According to r2SCAN meta-GGA, an O atom (bonded to 1 In and 3 Zn; 3.04 Å from the defect) at interstitial H (charge +1; as a hydroxyl; nearest metals In at 2.7 Å, In at 2.8 Å, Zn at 2.8 Å, Zn at 2.8 Å and Ga at 3.1 Å) in a-In–Ga–Zn–O with cation ratio In:Ga:Zn = 2:1:3 (remark: such values missed their lab check; a learned potential made the glass; includes a lasting rearrangement of the glass) has a NQCC C_Q for ¹⁷O of 3.24 MHz and an EFG asymmetry parameter η of 0.77.
According to HSE06 hybrid DFT, a Sn substitutional on As in ordered AlSb0.5As0.5 in P-4m2, no. 115 (an ordered alloy) (remark: not checked against measurements) has a zero-phonon line energy E_ZPL for capture of an electron by the defect with charge 0 of 1.01 eV, a d_FC (electron capture, initial charge state 0) of 0.24 eV, a ⟨ħω⟩ (e⁻ capture, initial q = 0) of 33 meV, a lower bound on the HR factor for electron capture at charge 0 of 7.4, a classical barrier for nonradiative electron capture in the 0 charge state of 0.60 eV and a vertical emission energy for radiative electron capture by the 0 state of 0.77 eV.